Computed values

Mo₂SeS₃, 2D form, +1.6% uniaxial strain along the shortest lattice vector by PBE => average electron effective mass 0.47 m_0
Nd₂PdO₄ (I4/mmm) by HSE06 => calculated energy gap 0.00 eV
NiCoPtAl₃ (P4mm) by PBE => lattice parameter a 2.873 Å, unit cell dimension c 9.351 Å, D_calc 8.469 g/cm³, mean NN distance 2.527 Å
Ag₆CSe (P6̄m2) by PBEsol (remark: doubtful: it includes the strain energy of another functional's geometry) => E_f 0.69 eV per atom
ZnMnSeTe (R3̄m), nonmagnetic calculation by LDA => average volume per atom 18.0 A^3/atom
Sr₂LaRuO₆ (R3̄), (112̄0)-plane biaxial strain: -3% by vdW-DF => total magnetic moment per atom 0.30 μB per atom
Al₃PAsSb (P3m1) by LDA => calculated smallest direct gap 0.436 eV
monoclinic silver orthovanadate by PBE => average electron effective mass 1.25 m_0
Sn₄Hf₃GeN₈ (Pm), (100) in-plane biaxial strain of +1%, no out-of-plane cell relaxation by LDA => mean NN distance 2.022 Å, shortest Sn–X distance (X in the first shell) 2.183 Å, maximum first-shell Sn–neighbour separation r_max 2.280 Å
LiPd2Zn (Fm-3m) by PBE => near-Fermi-level density of states (DOS, window half-width ≈ 0.2 eV) 0.178 states/eV per atom, average vF 10.22 10⁵ m/s
NiAgSi₄ (P4/mmm), under an applied pressure of 6 GPa by PBE+SOC (remark: doubtful) => near-Fermi-level density of states (DOS, window half-width ≈ 0.2 eV) 0.380 states/eV per atom
Hf₃AlN (Cmcm), (001)-plane biaxial strain: +1.5% by PBE => lattice parameter a 3.367 Å, unit-cell edge length b 11.56 Å, unit cell dimension c 8.796 Å, D_calc 11.19 g/cm³, mean NN distance 2.384 Å, shortest N–X distance (X in the first shell) 2.258 Å [measured: unstrained Hf3AlN (phase not stated): density 11.2 g/cm³ (ceramic)]